[LDA] Pb₅SSeTe₃ in I4mm, [001] axis strained uniaxially by +1.6%: volume = 30.1 Å³/atom
[PET-MAD-S 1.6 (machine-learned potential)] MoGeSi in Cmmm, -1.2% uniaxial strain along [001]: volume = 14.0 Å³/atom